Simulation summary

OsTlOBr4 (space group C2/m) by the bands' velocities (r2SCAN, with PBEsol's spin-orbit correction) → r2SCAN plasma energy including any spin-orbit correction 1.68 eV
Hf2B2N (space group R-3m), spin-orbit: if heavy by the bands' velocities (r2SCAN, with PBEsol's spin-orbit correction) → r2SCAN plasma energy including any spin-orbit correction 6.11 eV
ZrPd2Pt (space group Cmcm), spin-orbit: if heavy by the bands' velocities (r2SCAN, with PBEsol's spin-orbit correction) → r2SCAN plasma energy including any spin-orbit correction 3.11 eV
Al2RuRe4Mo7 (space group P4/mmm), spin-orbit: if heavy by the bands' velocities (r2SCAN, with PBEsol's spin-orbit correction) → r2SCAN plasma energy including any spin-orbit correction 3.54 eV
Bi3Te4 (space group R-3m) by the bands' velocities (r2SCAN, with PBEsol's spin-orbit correction) → r2SCAN plasma energy including any spin-orbit correction 2.77 eV
HfSc4N5 (space group I4/m), spin-orbit: if heavy by the bands' velocities (r2SCAN, with PBEsol's spin-orbit correction) → r2SCAN plasma energy including any spin-orbit correction 4.58 eV
HfB (hafnium monoboride) (space group R-3m), spin-orbit: if heavy by the bands' velocities (r2SCAN, with PBEsol's spin-orbit correction) → r2SCAN plasma energy including any spin-orbit correction 4.02 eV
InTe (indium monotelluride) (space group P6_3/mmc), spin-orbit: if heavy by the bands' velocities (r2SCAN, with PBEsol's spin-orbit correction) → r2SCAN plasma energy including any spin-orbit correction 4.63 eV
Ir2CsAs2 (space group I4/mmm), spin-orbit: if heavy by the bands' velocities (r2SCAN, with PBEsol's spin-orbit correction) → r2SCAN plasma energy including any spin-orbit correction 3.23 eV
Th4C3As (space group R-3m), spin-orbit: if heavy by the bands' velocities (r2SCAN, with PBEsol's spin-orbit correction) → r2SCAN plasma energy including any spin-orbit correction 2.67 eV
Pd2Au3 (space group Cmcm), spin-orbit: if heavy by the bands' velocities (r2SCAN, with PBEsol's spin-orbit correction) → r2SCAN plasma energy including any spin-orbit correction 5.34 eV
hexagonal rhenium diboride, spin-orbit: if heavy by the bands' velocities (r2SCAN, with PBEsol's spin-orbit correction) → r2SCAN plasma energy including any spin-orbit correction 6.10 eV
TiTaTc2 (space group Fm-3m), spin-orbit: if heavy by the bands' velocities (r2SCAN, with PBEsol's spin-orbit correction) → r2SCAN plasma energy including any spin-orbit correction 6.25 eV
Hf2CN (space group P4/mmm) by the bands' velocities (r2SCAN, with PBEsol's spin-orbit correction) → r2SCAN plasma energy including any spin-orbit correction 6.57 eV
TaZr2B6 (space group P6/mmm), spin-orbit: if heavy by the bands' velocities (r2SCAN, with PBEsol's spin-orbit correction) → r2SCAN plasma energy including any spin-orbit correction 6.55 eV
TaTiC2 (space group R-3m), spin-orbit: if heavy by the bands' velocities (r2SCAN, with PBEsol's spin-orbit correction) → r2SCAN plasma energy including any spin-orbit correction 6.33 eV